Relaxed structures from a DFT study of interstitial N near the interface of SiO2 on Si3N4

They can include metastable forms and reference structures, such as a clean host or a free molecule. Learned potentials proposed many of the starting structures, and made any amorphous part.

A periodic cell (H11N82O75Si97, charge +1), relaxed in r2SCAN:
265
Lattice="11.3 0 0 0 11.3 0 0.0291 0.0511 25.4063" pbc="T T T"
O 6.3 10.148 0.133
Si 6.874 8.63 0.235
N 1.801 6.477 0.336
Si 3.211 9.737 0.304
O 10.513 10.589 0.312
O 8.983 5.914 0.367
N 10.719 7.867 0.411
Si 9.632 2.248 0.67
O 4.989 5.931 0.789
N 4.186 8.371 0.808
O 11.083 2.942 0.93
N 1.673 9.268 0.873
Si 1.156 2.014 1.045
Si 6.12 4.804 1.07
N 3.772 11.151 1.09
N 8.298 3.092 1.267
Si 3.477 3.832 1.318
Si 5.506 10.914 1.277
Si 10.013 6.619 1.393
N 6.261 1.042 1.612
O 2.556 2.54 1.667
N 5.085 3.517 1.721
N 9.264 0.865 1.82
N 6.632 7.97 1.823
Si 10.623 11.121 1.873
N 11.208 5.505 1.982
Si 1.53 6.132 1.954
Si 7.774 1.593 2.06
N 0.679 0.879 2.211
N 2.72 4.964 2.341
N 7.112 5.282 2.417
Si 5.032 8.417 2.363
Si 1.303 9.186 2.569
Si 5.518 2.161 2.719
Si 8.039 3.89 2.776
N 5.206 10.054 2.799
Si 7.401 6.922 2.932
N 9.157 7.105 2.891
H 10.267 9.05 2.938
N 10.981 9.767 2.851
Si 3.757 11.017 2.881
N 1.478 7.537 3.078
N 7.079 2.549 3.401
Si 10.988 4.598 3.425
H 3.631 6.87 3.442
N 2.386 10.173 3.51
N 4.305 1.265 3.636
N 0.886 3.413 3.737
N 9.501 3.824 3.703
N 4.405 7.474 3.674
Si 0.71 1.683 3.823
Si 2.387 4.235 3.851
H 9.711 1.787 4.052
N 10.471 1.264 4.457
Si 9.669 6.699 4.517
N 11.17 5.974 4.63
N 6.832 7.354 4.574
N 2.419 5.656 4.747
Si 1.343 6.905 4.721
N 1.953 1.123 4.913
N 3.427 3.508 5.007
Si 3.519 1.846 5.106
N 8.457 5.52 5.099
Si 5.245 7.178 5.135
Si 1.894 10.694 5.091
H 7.417 2.433 5.177
Si 9.044 3.977 5.418
N 0.331 10.375 5.676
Si 10.288 0.279 5.778
N 9.276 7.747 5.846
N 8.071 2.672 5.936
Si 7.799 6.805 5.899
Si 3.305 4.968 5.971
N 4.87 5.641 6.015
N 1.849 7.675 6.23
N 3.071 10.114 6.242
H 10.887 4.928 6.321
N 8.929 10.645 6.282
H 5.552 10.654 6.412
N 5.066 8.243 6.544
N 10.202 4.236 6.609
N 4.163 1.511 6.699
Si 3.355 8.492 6.795
Si 9.308 9.044 6.896
Si 4.279 11.104 6.962
N 10.737 0.812 7.324
N 2.279 5.149 7.401
Si 5.812 5.23 7.404
N 7.023 6.511 7.377
Si 0.367 10.603 7.377
Si 7.478 2.452 7.522
N 6.07 3.503 7.628
Si 1.822 6.774 7.76
Si 6.344 8.086 7.8
N 7.707 9.126 7.764
Si 8 10.862 7.753
N 6.811 0.833 7.909
N 10.772 9.257 7.97
Si 4.669 2.539 8.084
N 1.64 0.177 8.152
Si 10.254 3.76 8.207
N 0.587 3.119 8.263
N 3.175 7.663 8.342
Si 0.536 1.459 8.409
N 8.933 2.678 8.488
Si 1.944 4.029 8.644
N 4.229 10.812 8.704
N 4.933 5.49 8.831
N 3.273 3.08 8.916
N 0.596 6.937 8.991
Si 5.67 0.369 9.208
N 8.882 11.146 9.213
Si 0.246 8.595 9.333
Si 4.297 6.937 9.43
N 5.649 8.069 9.425
Si 2.601 10.951 9.438
N 10.194 4.834 9.546
Si 9.423 1.45 9.59
H 5.279 4.91 9.586
N 5.117 1.848 9.711
N 1.703 9.543 9.918
N 11.109 1.248 9.991
H 9.309 4.853 10.033
N 1.642 4.751 10.197
Si 0.201 5.702 10.21
N 6.467 10.663 10.306
Si 3.592 2.267 10.438
N 2.446 0.961 10.686
Si 5.951 9.119 10.698
Si 8.052 11.199 10.694
N 10.886 8.713 10.923
N 8.453 1.585 10.99
N 3.834 6.356 11.012
H 8.745 7.128 11.021
Si 0.677 0.866 11.4
Si 2.875 4.92 11.361
Si 1.153 9.219 11.513
N 4.384 8.959 11.62
N 3.662 3.412 11.769
N 11.074 6.216 11.844
Si 9.936 7.561 11.773
O 6.838 8.8 12.033
Si 3.63 7.451 12.305
N 1.955 7.914 12.335
N 1.045 10.699 12.343
N 8.598 10.772 12.281
Si 9.076 1.181 12.508
N 10.772 1.571 12.622
N 3.937 9.615 12.579
O 2.2 5.395 12.791
O 5.525 4.824 12.935
Si 1.067 6.565 12.934
Si 7.285 10.035 13.061
N 6.02 11.259 13.161
Si 4.513 3.581 13.324
N 9.59 8.2 13.323
H 10.116 9.055 13.476
O 8.114 1.709 13.729
N 4.658 7.178 13.721
Si 4.497 10.736 13.744
O 5.498 2.403 13.805
O 3.131 0.273 13.937
Si 5.985 6.031 13.913
O 7.437 6.804 13.884
Si 1.637 10.838 13.939
Si 6.594 1.284 14.102
Si 0.04 1.885 14.191
O 1.221 2.977 14.152
O 0.806 6.886 14.516
Si 8.393 7.992 14.525
O 3.552 3.791 14.653
O 1.624 9.416 14.652
N 7.509 9.48 14.675
O 0.641 0.481 14.755
N 4.814 9.72 15.085
Si 4.495 8.028 15.243
O 10.244 2.34 15.263
O 6.147 5.228 15.317
Si 2.2 3.28 15.426
Si 1.525 8.02 15.454
O 6.481 0.596 15.59
O 3.051 7.625 15.817
Si 6.355 10.25 15.767
O 9.091 7.828 15.968
O 2.377 1.869 16.252
O 5.639 7.49 16.288
O 1.429 4.345 16.425
Si 6.298 6.039 16.71
O 10.47 5.838 16.82
Si 10.199 2.071 16.86
O 0.802 8.271 16.862
O 8.709 1.585 17.177
Si 9.275 6.839 17.239
O 0.043 1.047 17.334
O 7.793 6.156 17.317
Si 1.647 0.933 17.412
Si 0.158 4.705 17.422
O 6.249 9.994 17.359
O 1.922 10.61 17.478
O 10.494 3.437 17.639
O 5.43 5.205 17.743
Si 1.182 9.281 18.096
O 4.662 2.838 18.335
Si 7.95 1.855 18.575
O 7.255 3.321 18.564
O 4.364 0.196 18.75
Si 5.771 3.966 18.718
O 9.636 7.545 18.661
O 11.051 9.735 18.707
Si 5.835 10.827 18.708
O 6.799 0.787 18.791
O 2.251 1.609 18.754
O 0.603 5.168 18.89
Si 3.825 1.689 19.123
O 2.06 8.429 19.184
Si 9.952 8.884 19.547
O 9.042 1.555 19.718
O 8.533 9.613 19.785
O 6.009 9.902 20.024
O 5.708 4.655 20.168
O 3.818 6.598 20.192
Si 0.739 5.008 20.498
Si 2.489 7.505 20.475
O 3.952 2.167 20.658
O 1.847 3.845 20.703
O 1.305 6.476 20.942
Si 7.375 9.88 20.908
O 10.608 8.782 21.038
Si 4.819 5.654 21.078
Si 8.976 1.031 21.252
O 10.656 4.571 21.282
O 7.682 0.063 21.532
Si 3.137 3.28 21.502
O 10.252 0.099 21.59
O 2.881 8.494 21.706
O 8.955 2.445 22.044
O 3.978 4.588 21.973
O 5.786 6.58 21.957
O 7.296 8.735 22.046
Si 10.841 9.992 22.128
O 1.118 10.292 22.37
Si 10.051 3.576 22.459
O 2.665 2.473 22.794
Si 6.813 7.413 22.877
O 11.289 2.684 22.974
Si 2.187 9.23 22.958
O 8.086 6.479 23.265
O 10.122 9.482 23.48
Si 1.407 2.937 23.665
O 9.356 4.344 23.71
O 1.445 4.621 23.735
O 1.275 8.159 23.778
O 3.674 6.553 23.992
O 3.22 9.842 24.06
Si 8.327 5.365 24.432
N 6.112 7.786 24.393
Si 2.538 5.507 24.564
H 9.544 1.805 24.707
O 1.503 1.876 24.891
O 6.911 4.766 25.006
Si 4.699 7.172 25.126
Si 9.962 9.274 25.07
O 3.351 4.241 25.177
O 8.444 8.893 25.345
Si 1.076 7.994 25.369

A periodic cell (H11N82O75Si97, charge +2, net moment 1 μB), relaxed in r2SCAN:
265
Lattice="11.3 0 0 0 11.3 0 0.0291 0.0511 25.4063" pbc="T T T"
O 6.354 10.12 0.11
Si 6.927 8.602 0.231
N 1.856 6.464 0.315
Si 3.269 9.723 0.284
O 10.559 10.575 0.331
O 8.998 5.948 0.393
N 10.778 7.857 0.423
Si 9.708 2.238 0.678
O 5.026 5.917 0.802
N 4.239 8.358 0.798
O 11.163 2.931 0.923
N 1.73 9.261 0.857
Si 1.227 1.995 1.05
Si 6.163 4.799 1.089
N 3.836 11.139 1.065
N 8.37 3.082 1.258
Si 3.537 3.818 1.304
Si 5.572 10.902 1.252
Si 10.065 6.617 1.404
N 6.331 1.029 1.585
O 2.624 2.525 1.673
N 5.141 3.504 1.718
N 6.687 7.95 1.821
N 9.339 0.865 1.851
Si 1.588 6.123 1.933
Si 10.686 11.11 1.888
Si 7.839 1.581 2.048
N 11.265 5.499 1.968
N 0.741 0.87 2.221
N 2.779 4.959 2.316
N 7.163 5.268 2.433
Si 5.089 8.407 2.352
Si 1.371 9.176 2.557
Si 5.584 2.144 2.697
Si 8.102 3.878 2.765
N 5.271 10.045 2.777
Si 7.462 6.912 2.937
N 9.216 7.093 2.906
N 11.054 9.76 2.873
Si 3.824 11.006 2.855
H 10.341 9.04 2.952
N 1.545 7.527 3.057
N 7.141 2.534 3.386
Si 11.053 4.594 3.408
H 3.71 6.85 3.443
N 2.456 10.166 3.497
N 4.377 1.247 3.61
N 0.953 3.413 3.723
N 9.565 3.829 3.687
N 4.467 7.476 3.674
Si 0.78 1.688 3.821
Si 2.456 4.228 3.822
H 9.767 1.696 4.055
N 10.563 1.278 4.507
Si 9.738 6.686 4.529
N 11.24 5.963 4.619
N 6.905 7.335 4.584
N 2.48 5.64 4.729
Si 1.41 6.892 4.694
N 2.034 1.131 4.896
N 3.523 3.51 4.959
Si 3.599 1.851 5.065
H 7.508 2.43 5.114
Si 5.312 7.194 5.133
Si 1.977 10.704 5.072
N 8.549 5.507 5.151
Si 9.139 3.957 5.4
N 0.45 10.411 5.734
Si 10.417 0.297 5.834
N 9.352 7.747 5.849
N 8.15 2.66 5.892
Si 3.376 4.95 5.941
Si 7.87 6.799 5.918
N 4.908 5.676 6.03
H 5.629 10.708 6.137
N 1.921 7.651 6.204
H 11.044 4.819 6.278
N 3.114 10.119 6.254
N 9.05 10.665 6.29
N 5.135 8.279 6.527
N 10.348 4.137 6.566
N 4.241 1.515 6.657
Si 3.417 8.486 6.774
Si 4.409 11.096 6.837
Si 9.409 9.055 6.877
N 10.876 0.808 7.401
Si 7.518 2.458 7.45
N 2.365 5.077 7.396
Si 5.85 5.251 7.409
N 7.07 6.521 7.392
Si 0.532 10.63 7.439
N 6.112 3.526 7.545
Si 1.901 6.727 7.715
N 7.787 9.13 7.732
Si 8.083 10.851 7.718
N 6.902 0.815 7.81
Si 6.407 8.11 7.796
N 10.871 9.282 7.948
Si 4.73 2.541 8.033
Si 10.323 3.744 8.186
N 3.236 7.633 8.303
N 1.754 0.212 8.386
N 8.963 2.695 8.446
N 0.637 3.1 8.389
Si 0.608 1.45 8.542
N 4.402 10.771 8.552
Si 2.034 3.987 8.678
N 4.963 5.468 8.867
N 0.645 6.924 8.914
N 3.297 2.921 8.97
Si 5.777 0.377 9.109
N 8.914 11.143 9.226
Si 0.325 8.568 9.265
Si 4.357 6.964 9.417
N 5.695 8.075 9.401
N 10.249 4.831 9.513
Si 2.887 10.81 9.472
Si 9.364 1.481 9.564
N 5.351 1.916 9.6
H 5.413 4.957 9.62
H 9.325 5.057 9.852
N 1.811 9.472 9.895
N 11.058 1.282 10.104
Si 0.258 5.72 10.144
N 1.736 4.826 10.163
N 6.457 10.647 10.262
Si 3.886 2.227 10.464
Si 5.812 9.134 10.7
Si 8.011 11.178 10.671
N 10.894 8.728 10.832
N 3.394 0.545 10.923
N 8.348 1.592 10.922
H 8.748 7.13 10.947
N 3.873 6.54 11.044
Si 2.94 5.044 11.334
Si 1.141 9.225 11.428
Si 11.241 0.695 11.626
N 4.291 9.287 11.578
N 3.679 3.47 11.721
Si 9.929 7.589 11.696
N 11.12 6.286 11.755
O 6.788 8.773 11.982
Si 3.689 7.785 12.238
N 0.792 10.704 12.273
Si 4.116 10.894 12.252
N 1.97 8.064 12.432
N 8.365 10.867 12.356
Si 8.682 1.296 12.534
O 2.2 5.454 12.749
N 10.372 1.551 12.797
Si 1.07 6.616 12.882
Si 7.021 10.03 13.005
N 5.684 11.187 13.032
O 5.406 4.835 13.051
N 9.5 8.26 13.232
Si 4.305 3.645 13.362
H 10.085 9.061 13.45
O 7.613 1.961 13.531
O 3.067 10.928 13.518
O 7.395 6.806 13.799
N 4.615 7.307 13.752
O 5.025 2.298 13.852
Si 5.925 6.104 13.908
Si 1.501 10.681 13.852
Si 6.209 1.256 13.966
O 0.92 3.04 14.237
Si 11.156 1.836 14.278
O 0.541 6.841 14.414
Si 8.313 8.011 14.439
O 3.3 3.908 14.646
N 7.27 9.449 14.64
O 0.71 0.506 14.657
O 1.266 9.341 14.689
O 10.001 2.071 15.343
Si 4.164 7.691 15.344
Si 1.996 3.325 15.449
O 6.065 5.396 15.357
Si 1.229 7.904 15.438
O 6.586 0.681 15.45
N 3.926 9.485 15.532
O 2.695 7.242 15.721
N 4.689 10.332 15.715
O 9.014 7.864 15.889
Si 6.527 10.424 15.856
O 2.281 1.89 16.207
O 1.249 4.349 16.49
O 5.288 7.476 16.488
Si 6.165 6.102 16.803
O 10.288 5.835 16.852
O 0.666 8.221 16.903
Si 10.08 1.954 16.954
Si 9.168 6.935 17.231
Si 1.627 0.909 17.385
O 0.024 1.035 17.374
O 8.646 1.382 17.368
O 7.643 6.362 17.376
O 6.508 10.151 17.438
O 1.886 10.575 17.41
Si 11.258 4.684 17.463
O 10.296 3.399 17.599
O 5.379 5.131 17.761
Si 1.148 9.263 18.09
O 4.707 2.761 18.311
O 7.286 3.333 18.577
O 9.581 7.655 18.622
O 4.386 0.127 18.72
O 2.282 1.55 18.71
Si 7.938 1.858 18.741
Si 5.774 3.913 18.74
O 11.06 9.785 18.735
Si 5.894 10.855 18.823
O 0.402 5.112 18.932
O 6.733 0.879 19.078
Si 3.847 1.634 19.102
O 2.061 8.402 19.14
Si 9.946 8.943 19.567
O 8.547 9.696 19.827
O 9.049 1.608 19.866
O 6.034 9.875 20.091
O 5.705 4.613 20.18
O 3.834 6.582 20.167
Si 2.495 7.479 20.447
Si 0.699 4.976 20.522
O 3.944 2.145 20.624
O 1.83 3.821 20.657
O 1.307 6.448 20.896
O 10.616 8.79 21.041
Si 7.404 9.874 20.987
Si 4.82 5.635 21.076
Si 8.983 1.027 21.385
O 10.655 4.546 21.365
Si 3.121 3.26 21.468
O 10.275 0.098 21.652
O 2.888 8.472 21.67
O 7.698 11.339 21.651
O 3.95 4.574 21.946
O 5.803 6.553 21.947
O 7.353 8.68 22.062
O 8.954 2.425 22.197
Si 10.878 9.984 22.152
O 1.158 10.279 22.361
Si 10.08 3.55 22.553
O 2.675 2.438 22.756
Si 6.848 7.356 22.881
Si 2.226 9.21 22.943
O 11.325 2.645 23.015
O 8.115 6.409 23.252
O 10.174 9.457 23.499
Si 1.456 2.907 23.677
O 1.495 4.592 23.728
O 9.437 4.331 23.816
O 1.317 8.141 23.764
O 3.73 6.528 23.982
O 3.273 9.813 24.036
N 6.164 7.746 24.396
Si 8.366 5.351 24.47
Si 2.59 5.483 24.551
H 9.62 1.76 24.731
O 1.587 1.846 24.898
O 6.95 4.75 25.028
Si 4.743 7.148 25.127
Si 10.012 9.258 25.089
O 3.405 4.216 25.161
O 8.497 8.869 25.349
Si 1.129 7.982 25.359

A periodic cell (H11N82O75Si97, charge +2, net moment 1 μB), relaxed in r2SCAN:
265
Lattice="11.3 0 0 0 11.3 0 0.0291 0.0511 25.4063" pbc="T T T"
O 6.357 10.121 0.111
Si 6.93 8.603 0.231
N 1.859 6.462 0.317
Si 3.272 9.723 0.285
O 10.561 10.572 0.328
O 9.001 5.945 0.393
N 10.781 7.855 0.424
Si 9.71 2.236 0.678
O 5.03 5.916 0.802
N 4.242 8.357 0.798
O 11.165 2.928 0.919
N 1.732 9.26 0.859
Si 1.231 1.994 1.049
Si 6.166 4.797 1.09
N 3.838 11.138 1.067
N 8.373 3.081 1.261
Si 3.54 3.816 1.307
Si 5.574 10.901 1.254
Si 10.067 6.615 1.405
N 6.333 1.028 1.588
O 2.626 2.525 1.676
N 5.144 3.503 1.72
N 9.341 0.863 1.85
N 6.691 7.95 1.821
Si 1.59 6.121 1.935
Si 10.688 11.109 1.886
N 11.267 5.497 1.969
Si 7.842 1.58 2.05
N 0.743 0.869 2.22
N 2.782 4.959 2.317
N 7.166 5.267 2.433
Si 5.092 8.406 2.351
Si 1.373 9.176 2.558
Si 5.587 2.143 2.7
Si 8.104 3.877 2.767
N 5.273 10.044 2.779
Si 7.463 6.911 2.936
N 9.218 7.091 2.906
N 11.055 9.76 2.872
Si 3.826 11.005 2.858
H 10.343 9.04 2.952
N 1.545 7.526 3.057
N 7.144 2.532 3.388
Si 11.054 4.594 3.411
H 3.711 6.848 3.438
N 2.457 10.166 3.499
N 4.38 1.246 3.613
N 0.955 3.413 3.724
N 9.566 3.829 3.691
N 4.468 7.474 3.67
Si 0.783 1.689 3.82
Si 2.457 4.229 3.823
H 9.771 1.707 4.056
N 10.565 1.282 4.505
Si 9.739 6.686 4.529
N 11.24 5.964 4.621
N 6.904 7.334 4.582
N 2.48 5.642 4.73
Si 1.41 6.893 4.694
N 2.037 1.133 4.896
N 3.524 3.512 4.961
Si 3.601 1.853 5.066
H 7.511 2.428 5.121
Si 5.31 7.194 5.13
Si 1.976 10.707 5.074
N 8.55 5.508 5.153
Si 9.141 3.959 5.404
N 0.448 10.419 5.734
Si 10.415 0.305 5.836
N 9.349 7.751 5.843
N 8.152 2.661 5.898
Si 3.374 4.953 5.943
Si 7.869 6.801 5.916
N 4.907 5.677 6.031
N 1.919 7.656 6.202
H 5.626 10.71 6.151
H 11.045 4.818 6.285
N 3.111 10.124 6.257
N 9.047 10.674 6.286
N 5.131 8.28 6.522
N 10.348 4.137 6.572
N 4.241 1.52 6.66
Si 3.414 8.49 6.772
Si 4.403 11.101 6.846
Si 9.404 9.062 6.868
N 10.873 0.814 7.404
N 2.361 5.084 7.395
Si 5.849 5.255 7.41
N 7.069 6.526 7.39
Si 0.53 10.635 7.44
Si 7.52 2.462 7.456
N 6.114 3.531 7.548
Si 1.896 6.734 7.715
N 7.784 9.135 7.724
Si 8.082 10.855 7.718
N 6.902 0.82 7.814
Si 6.404 8.115 7.789
N 10.863 9.286 7.94
Si 4.732 2.547 8.034
Si 10.323 3.744 8.192
N 3.23 7.642 8.304
N 1.754 0.22 8.382
N 0.639 3.104 8.397
Si 0.607 1.453 8.548
N 8.962 2.696 8.457
N 4.396 10.779 8.561
Si 2.036 3.995 8.68
N 4.96 5.475 8.866
N 0.639 6.928 8.913
N 3.303 2.936 8.971
Si 5.777 0.383 9.113
N 8.915 11.141 9.225
Si 0.305 8.571 9.26
Si 4.356 6.972 9.412
N 5.693 8.08 9.39
N 10.251 4.832 9.516
Si 2.877 10.818 9.478
Si 9.363 1.478 9.572
N 5.354 1.923 9.603
H 5.41 4.964 9.62
H 9.327 5.053 9.862
N 1.778 9.488 9.89
N 11.057 1.281 10.113
Si 0.26 5.723 10.144
N 1.742 4.837 10.164
N 6.461 10.646 10.256
Si 3.89 2.246 10.466
Si 5.793 9.143 10.685
Si 8.013 11.164 10.673
N 10.861 8.722 10.825
N 3.376 0.577 10.922
N 8.348 1.576 10.933
H 8.739 7.092 10.93
N 3.877 6.565 11.046
Si 2.948 5.068 11.333
Si 1.106 9.23 11.42
N 4.257 9.33 11.518
Si 11.237 0.691 11.635
N 3.711 3.505 11.724
Si 9.91 7.565 11.686
N 11.115 6.28 11.756
O 6.748 8.751 11.981
Si 3.663 7.844 12.216
Si 4.101 10.915 12.24
N 0.777 10.694 12.286
N 1.942 8.073 12.405
N 8.35 10.841 12.36
Si 8.671 1.272 12.546
O 2.206 5.464 12.748
N 10.359 1.528 12.812
Si 1.069 6.621 12.878
Si 6.997 10.009 13.004
N 5.674 11.178 13.015
O 5.45 4.81 13.182
N 9.447 8.218 13.221
Si 4.295 3.639 13.381
H 10.029 9.022 13.442
O 7.599 1.941 13.537
O 3.06 10.946 13.509
N 4.585 7.428 13.687
O 5.007 2.281 13.848
Si 5.814 6.221 13.858
Si 1.507 10.656 13.863
Si 6.19 1.235 13.961
O 7.361 6.72 13.956
O 0.908 3.004 14.235
Si 11.147 1.798 14.292
O 0.559 6.839 14.414
Si 8.292 7.998 14.463
N 7.236 9.422 14.642
O 0.693 0.464 14.677
O 3.278 3.89 14.651
O 1.331 9.309 14.701
O 6.551 0.661 15.444
O 9.995 2.043 15.36
O 5.422 5.935 15.436
Si 4.266 7.534 15.426
Si 1.314 7.861 15.44
Si 1.973 3.307 15.45
N 3.941 9.388 15.512
O 2.749 7.125 15.701
N 4.653 10.279 15.685
O 9.057 7.903 15.886
Si 6.475 10.405 15.857
O 2.268 1.878 16.21
O 1.214 4.332 16.484
O 5.181 7.724 16.838
O 10.245 5.817 16.855
O 0.744 8.175 16.905
Si 10.073 1.933 16.97
Si 6.03 6.32 16.957
Si 9.155 6.949 17.209
O 7.596 6.41 17.257
Si 1.627 0.899 17.396
O 0.023 1.029 17.401
O 8.639 1.357 17.381
O 6.522 10.181 17.443
O 1.889 10.569 17.421
Si 11.229 4.673 17.464
O 10.271 3.385 17.607
O 5.419 5.117 17.758
Si 1.17 9.242 18.087
O 4.723 2.766 18.312
O 7.309 3.326 18.591
O 9.536 7.637 18.622
O 4.39 0.131 18.721
O 2.291 1.555 18.711
O 11.059 9.738 18.705
Si 7.944 1.842 18.756
Si 5.799 3.904 18.751
Si 5.897 10.857 18.826
O 0.384 5.108 18.928
O 6.728 0.884 19.114
Si 3.856 1.636 19.1
O 2.078 8.408 19.16
Si 9.94 8.929 19.557
O 8.551 9.699 19.824
O 9.063 1.594 19.872
O 6.037 9.871 20.092
O 5.724 4.618 20.183
O 3.847 6.572 20.161
Si 0.698 4.972 20.516
Si 2.509 7.472 20.451
O 3.953 2.149 20.621
O 1.832 3.819 20.648
O 1.316 6.44 20.888
O 10.613 8.779 21.031
Si 7.409 9.871 20.987
Si 4.828 5.631 21.081
Si 8.994 1.017 21.393
O 10.659 4.543 21.366
Si 3.121 3.258 21.463
O 10.286 0.088 21.657
O 2.908 8.449 21.684
O 7.708 11.331 21.66
O 3.954 4.57 21.943
O 5.807 6.551 21.951
O 7.362 8.673 22.057
Si 10.884 9.969 22.146
O 8.96 2.417 22.2
O 1.167 10.259 22.345
Si 10.084 3.546 22.555
O 2.676 2.436 22.751
Si 6.854 7.355 22.884
Si 2.235 9.198 22.944
O 0.029 2.642 23.018
O 8.118 6.406 23.253
O 10.186 9.445 23.496
Si 1.461 2.905 23.677
O 1.501 4.59 23.727
O 9.44 4.328 23.816
O 1.322 8.135 23.767
O 3.734 6.525 23.983
O 3.275 9.812 24.037
N 6.168 7.747 24.396
Si 8.37 5.348 24.471
Si 2.593 5.482 24.553
H 9.619 1.759 24.73
O 1.596 1.846 24.899
O 6.953 4.747 25.029
Si 4.747 7.147 25.127
Si 10.017 9.255 25.087
O 3.408 4.214 25.163
O 8.5 8.869 25.343
Si 1.132 7.979 25.362
